Computed values

## TiSiO4 in No. 216, strained +3.6% in shear between [110] and [001]
r²SCAN results
remark: doubtful: it includes the strain energy of another functional's geometry
strain energy: 3.220 meV/atom

## YGa3O6 in No. 146, ε_biax = -2% in the (0001) plane
GGA-PBE results
strain energy: 10.65 meV/atom
⟨σ_∥⟩ (tension positive): -7.850 GPa

## CuTe2Cl, sheet, +2.4% biaxial strain in its plane
GGA-PBEsol results
strain energy: 3.762 meV/atom
average in-plane stress (tensile positive): 0.548 N/m

## pyrochlore Y2Hf2O7 in No. 227, under uniaxial strain of -1% in the [001] direction
r²SCAN results
strain energy: 1.175 meV/atom
σ (uniaxial, tension positive): -2.760 GPa

## CdZnSeTe in Pmm2, -0.8% biaxial strain in the (100) plane
Stillinger-Weber (force field) results
strain energy: 1.005 meV/atom
⟨σ_∥⟩ (tension positive): -0.721 GPa

## Si2GeSn in Pmm2, +3% biaxial strain in the (001) plane
PET-MAD-S 1.6 (machine-learned potential) results
strain energy: 14.31 meV/atom
⟨σ_∥⟩ (tension positive): 3.091 GPa

## Hf2CN in No. 123, ε_biax = -1.6% in the (001) plane
GGA-PBEsol results
remark: doubtful
strain energy: 13.49 meV/atom

## BaYCu2O5 in No. 123, ε_biax = -2.25% in the (001) plane
PET-OMAD-S (machine-learned potential) results
strain energy: 13.41 meV/atom
⟨σ_∥⟩ (tension positive): -7.922 GPa

## VTaO4 in No. 65, ε_biax = +0.5% in the (100) plane
PET-OMat-S (machine-learned potential) results
strain energy: 0.896 meV/atom
⟨σ_∥⟩ (tension positive): 2.422 GPa

## CaCl2, two-dimensional crystal, biaxially strained in plane by +1.2%
r²SCAN results
strain energy: 0.917 meV/atom
average in-plane stress (tensile positive): 0.380 N/m

## SiO2 in Ima2, +1.5% biaxial strain in the (100) plane
GGA-PBEsol results
strain energy: 0.669 meV/atom
⟨σ_∥⟩ (tension positive): 0.396 GPa

## ordered Hf0.5Ti0.5O2 in No. 12, ε_biax = +1.5% in the (001) plane
GGA-PBEsol results
strain energy: 6.356 meV/atom
⟨σ_∥⟩ (tension positive): 5.082 GPa

## Si3Ge2Sn in No. 44, ε_biax = -1.2% in the (001) plane
PET-OMAD-S (machine-learned potential) results
strain energy: 2.332 meV/atom
⟨σ_∥⟩ (tension positive): -1.360 GPa

## ordered Sn0.125Si0.875 in No. 156, ε_biax = +1% in the (0001) plane
GFN1-xTB (tight binding) results
strain energy: 2.002 meV/atom
⟨σ_∥⟩ (tension positive): 1.484 GPa

## CaC2-type BaO2, +2% biaxial strain parallel to (110), zero out-of-plane strain
GGA-PBE results
strain energy: 5.284 meV/atom
⟨σ_∥⟩ (tension positive): 2.686 GPa

## Ti4NbN5 in No. 12, under uniaxial strain of +1% in the [100] direction
GFN1-xTB (tight binding) results
strain energy: 0.794 meV/atom
σ (uniaxial, tension positive): 2.912 GPa

## beta-TaNO in P21/c, -1.5% biaxial strain in the (001) plane
PET-MAD-S 1.6 (machine-learned potential) results
strain energy: 8.952 meV/atom
⟨σ_∥⟩ (tension positive): -9.047 GPa

## ordered Ga0.875Al0.125N in No. 8, under uniaxial strain of -1.5% in the [010] direction
MACE-MPA-0+D3(BJ) (machine-learned potential) results
strain energy: 2.188 meV/atom
σ (uniaxial, tension positive): -4.168 GPa

## cubic CdS in No. 216, +1.5% [111] uniaxial strain, lateral dimensions fixed
RPBE results
strain energy: 1.513 meV/atom
σ (uniaxial, tension positive): 1.193 GPa

## tetragonal NbRu, under uniaxial strain of -2.4% in the [110] direction
PET-OMat-S (machine-learned potential) results
strain energy: 3.494 meV/atom
σ (uniaxial, tension positive): -2.769 GPa

## ordered Al1.5Ga0.5S3 in No. 146, under uniaxial strain of +2.25% in the [0001] direction
GGA-PBE results
strain energy: 4.110 meV/atom
σ (uniaxial, tension positive): 3.293 GPa

## ordered In0.8Al0.2P0.4Sb0.6 in No. 160, +2.25% biaxial strain parallel to (0001), zero out-of-plane strain
DFT-LDA results
strain energy: 11.20 meV/atom
⟨σ_∥⟩ (tension positive): 2.611 GPa

## ordered Si0.25Ge0.75C in No. 215, +2% [001] uniaxial strain, lateral dimensions fixed
GFN1-xTB (tight binding) results
strain energy: 4.226 meV/atom
σ (uniaxial, tension positive): 5.561 GPa

## Fe3PtNi8 in No. 47, ε_biax = -1.5% in the (100) plane
EAM (force field) results
strain energy: 2.675 meV/atom
⟨σ_∥⟩ (tension positive): -2.647 GPa